Computed values

When the gas-phase reaction W(OMe)6 + NH3 → W(NH2)(OMe)5 + MeOH is calculated with ωB97M(2)//PBE0-D3(BJ) (remark: not checked against measurements; the barrier from the reactants' complex may be much higher), the Δ‡H (one step, 298 K, from separated reactants) is 81.1 kJ mol⁻¹.
When the reaction [C6H5N]H* + Ru(EtCp)2 → [C6H5N]Ru(EtCp)* + EtCpH (Ru(EtCp)2 = bis(ethylcyclopentadienyl)ruthenium) at a full inhibitor layer of aniline (bound by aniline + OH* → C6H6N* + H2O; 3.6 per nm²) on wurtzite-structure (B4) CoO(0001) with 5.7 bridging OH per nm², standing in for the native oxide of cobalt (cell footprint 1.40 nm², gas pressure set to 10 Pa) is calculated with transition-state theory on rev-vdW-DF2//r2SCAN+rVV10 (remark: not checked against measurements; from a constrained structure, not a true saddle; this method nearly closes the oxide's gap; with estimated vibrations), the log10[k(250 °C)/s⁻¹] for the adsorbed precursor state reacting is -37.7.
When an O_C-F_i pair in 4H-silicon carbide (4H polytype, charge 0, spin 1/2, on the quasi-cubic site of C, about Cs symmetry, nucleus: Si with 4 C at 1.87 to 1.89 Å, 2.73 Å from the atom with the most spin, mean of 2 alike) is calculated with HSE06 (remark: the isotropic part lacks core polarization), the ²⁹Si principal hyperfine coupling constant (smallest in magnitude) is -6.36 MHz, the intermediate-magnitude principal value of the ²⁹Si hyperfine tensor is -6.55 MHz and the ²⁹Si principal hyperfine coupling constant of largest magnitude is -11.9 MHz.
We ran r2SCAN on GaAs (F-43m) with C replacing 3.7% of the Ga atoms (8.1×10²⁰ cm⁻³) (regularly spaced neutral dopants, constrained to the pristine r2SCAN cell) (remark: not checked against measurements) and found that its calculated lattice-strain component of ΔE_g upon doping is 0.119 eV.
We ran transition-state theory on r2SCAN+rVV10 on the reaction Si-H + H2O → Si-OH + H2 of one molecule with one Si-H bond in non-crystalline SiCN hydrogenated to 39 at.% H (cell formula Si36N22C28H54) (one typical bond, r(Si–H) = 1.5 Å, CN(attacked Si) = 1 H + 1 N + 2 C, CN(leaving H) = 1 Si) (remark: not checked against measurements; the glass is a bond-switching model; no tunnelling or back reaction) and found that its base-10 logarithm of the ZPE-inclusive rate prefactor in s⁻¹ at 900 °C is 11.6.
When Ti at the Σ5 (001) twist grain boundary in bcc Mo (one solute atom per 0.99 nm²) is calculated with r2SCAN (remark: only its sign was checked against measurements), the solute-induced change in the work of separation per solute atom in the Rice-Wang model, lowest-energy site on either fracture surface (negative = embrittling) is -0.28 eV and the areal change in separation energy caused by the solute, for the most favorable site on either fracture surface is -0.05 J/m2.
We ran r2SCAN on O_i point defect near the interface of a-SiO2 on a-InGaZnO4 (in the amorphous InGaZnO4 layer, 6.2 Å away from interface 2, +2 state bound to 1 In + 1 O + 1 Zn, -2 state to 2 Ga + 1 In + 1 Zn) (remark: one site in one model; a metastable level in HSE06; the glass itself may hold the carrier; not converged with the cell's size; an unsure charge correction; the same calculation in HSE06 missed its lab check) and found that its ε(+2/+1) − E_VBM, a-InGaZnO4 is 0.42 eV.
We ran r2SCAN+rVV10 on initially bare amorphous InGaZnO4, after replacing 6.0 O per nm² by S (1.16 nm² cell) (remark: a rebuilt layer, which a real surface needn't reach; from a provisional projection; one patch of a glass that a learned potential made) and found that its mean ICOHP of the intact Ga–O back bonds before modification, for surface Ga bonded to 1 S of the added atoms is -5.75 eV and its bond-averaged ICOHP for intact back bonds from surface Ga with 1 added S to neighboring O, after modification is -5.89 eV.
When the water-solvated [Cu(C5H7O2)(OH)(H2O)2] complex (square pyramidal, doublet, ligand bound by 2 carbonyl O; ligand, in any protonation state: acetylacetonate) is calculated with ωB97M-V/SMD//B3LYP-D4 with no outer waters, the IAO-derived charge on the copper atom is 1.40 e, the intrinsic atomic orbital charge on the acetylacetonate ligand is -0.71 e, the average H2O ligand charge (IAO) is 0.05 e, the q_IAO(OH ligand) is -0.80 e, the partial charge on the most positive H atom from intrinsic atomic orbital analysis is 0.433 e and the atomic spin population of copper is 0.73.
We ran r2SCAN on HSE06 geometries on a B_Si-Ga_Si pair in silicon-I (charge -1, spin 1/2, about C3v symmetry, nucleus: Si with 4 Si at 2.36 to 2.37 Å, 6.08 Å from the atom with the most spin, mean of 3 alike) (remark: probably depends on the cell's size) and found that its Voronoi spin population of the atom is 0.020 electrons.
We ran r2SCAN+rVV10 on a C atom (bonded to 3 H and Al; one of 2 alike) of intact adsorbed AlMe2Cl on dehydrated amorphous SiO2 with strained, exposed Si sites and 1.4 free OH/nm² (coverage = 0.69/nm2) (remark: one small patch, and a learned potential made the glass; the surface is metastable, as it has a lower form; at best metastable, as a reacted form is lower) and found that its d_min(C–H) is 1.09 Å, its longest C–H bond length is 1.10 Å, its length of the C–Al bond is 1.94 Å and its z coordinate relative to the highest non-hydrogen atom of the slab without adsorbate is 2.2 Å.
When a Be_Al center in alpha-aluminum fluoride is calculated with HSE06 (remark: a lower state may be missing; not checked against measurements), the zero-phonon line energy E_ZPL for capture of an electron by the defect with charge 0 is 8.68 eV, the relaxation energy for electron capture in charge state 0 is 2.85 eV, the ⟨ħω⟩ (e⁻ capture, initial q = 0) is 69 meV, the S (Huang–Rhys, lower bound) for e⁻ capture at q = 0 is 41.3, the classical energy barrier to non-radiative electron capture by the defect in charge state 0 is 2.97 eV and the emission peak energy for radiative electron capture in charge state 0 is 5.82 eV.
We ran ωB97M-V/SMD//B3LYP-D4 with 12 explicit outer waters on [VO3F]²⁻ in aqueous solution (singlet, tetrahedral structure) and found that its total IAO charge of the explicit outer hydration shell is -0.54 e.
When a Si atom (bonded to 2 O at 1.62 to 1.64 Å, 1 N at 1.72 Å and 1 Si at 2.32 Å; 0.9 Å into the amorphous Si4O5N2 from the interface) in a stack of Si4O5N2 on (001) silicon is calculated with HSE06 ΔSCF (remark: atoms' shifts narrowly missed their lab check; one small model of the interface; the frozen core made Si's shifts 12% too large in test molecules; includes this model's interface dipole), the Si 2p core-level shift with respect to the mean binding energy in the silicon interior is 1.91 eV.
When the surface reaction Ti(CH3)(NH3)Cl3_ads → Ti(CH3)Cl3_ads + NH3_ads at the N/Ti-terminated (100) surface of TiN is calculated with r2SCAN+rVV10//rev-vdW-DF2 (remark: the same calculation in rev-vdW-DF2 missed its lab check; only an estimate, as no saddle converged), the activation energy from the adsorbed reactant is 0.83 eV.
We ran ωB97X-D3(BJ) on gaseous AlMe2(NEtMe)⁺ (doublet, cation of: (ethylmethylamido)dimethylaluminium) and found that its Al–C distance (center to ligand) is 1.923 Å, its aluminum–nitrogen distance is 1.947 Å, its carbon–aluminum–carbon angle is 138 ° and its C–Al–N angle is 111 °.
We ran r2SCAN+rVV10 on the reaction MoO2Cl2 → MoO2Cl* + Cl* at a full inhibitor layer of (dimethylamino)trimethylsilane (bound by SiMe3(NMe2) → SiC5H14N* + ½ H2; 1.8 per nm²), less one molecule per cell, on bare Pt(111) slab (1.67 nm² periodic slab model) (remark: not checked against measurements) and found that its adsorbed-product state energy with respect to the isolated reactants is -2.24 eV.
We ran RPBE ΔSCF on r2SCAN+rVV10 geometries on an F atom (bonded to 3 Co of the surface) of reacted MoF6 (split into F5Mo (on Co) and F (on Co)) on bare Co(0001) (coverage 1.19 per nm²) (remark: not checked against measurements; other products may be lower) and found that its F 1s binding energy plus the adsorbate-free surface's work function minus the 1s binding energy of F bonded to Mo in gaseous MoF6 is -4.51 eV.
When the initial uptake of (cyclopentadienyl)tris(dimethylamido)hafnium with no inhibitor on TiN(111), with a full layer of O in the places of the next N, and H on one O in three versus amorphous SiO2 with 4.1 OH per nm² (precursor at 10 Pa) is calculated with transition-state theory on rev-vdW-DF2//r2SCAN+rVV10 (no better than guessing on published processes) (remark: this method missed its lab check on sticking probabilities; first steps on ideal surfaces, not a film's selectivity; one patch of a glass that a learned potential made; the slab has a lower form; this approach missed its lab check on selectivity; uptake on oxidised TiN may be too high), the orders of magnitude in uptake-rate ratio, oxidized TiN over SiO2, at 150 °C is 0.0, the orders of magnitude in uptake-rate ratio, oxidized TiN over SiO2, at 250 °C is 0.0 and the orders of magnitude in uptake-rate ratio, oxidized TiN over SiO2, at 350 °C is 0.0.
When the gas-phase abstraction Ir(EtCp)(cod) + OH → Ir(cyclo[C(CHCH3)CHCHCHCH])(cod) + H2O (cod: 1,5-cyclooctadiene) is calculated with transition-state theory with Eckart tunneling on ωB97M-V//ωB97X-D3(BJ) (remark: not checked against measurements; overstated, as the saddle lies below the reactants), the decadic logarithm of the reaction rate constant in cm³ per molecule per second at 100 °C in the high-pressure limit is -11.5, the decadic logarithm of the reaction rate constant in cm³ per molecule per second at 200 °C in the high-pressure limit is -11.9, the decadic logarithm of the reaction rate constant in cm³ per molecule per second at 300 °C in the high-pressure limit is -12.1 and the decadic logarithm of the reaction rate constant in cm³ per molecule per second at 400 °C in the high-pressure limit is -12.2.
When one Pt atom on a free-standing pristine TiS2 monolayer with the octahedral 1T structure (at the saddle point for penetration through the sheet) is calculated with r2SCAN+rVV10, the sheet deformation energy is 3.15 eV.
We ran HSE06 on r2SCAN geometries on a Zn atom (bonded to 4 O; 2.60 Å from the defect) at an O vacancy (charge +2; the missing O was bonded to 4 Zn; nearest metals Zn at 1.9 Å, Zn at 2.3 Å, Zn at 2.3 Å, Zn at 2.6 Å and Zn at 3.1 Å) in a-InZnO (In:Zn = 1:5) (remark: such values missed their lab check; a learned potential made the glass) and found that its electric quadrupole interaction constant C_Q(⁶⁷Zn) is -20.0 MHz.
We ran ωB97M-V//ωB97X-D3(BJ) on In(allyl)(g) → In(g) + allyl(g) (remark: not checked against measurements; a structure keeps a stray imaginary mode) and found that its energy required to break the bond at T = 0 K is 1.88 eV.
We ran PBE0-D3(BJ)//ωB97X-D3(BJ) on gaseous VO (name: vanadium monoxide) (remark: the doublet is spin-contaminated, so the true gap may differ much) and found that its ΔE_el(quartet → doublet) is 0.69 eV.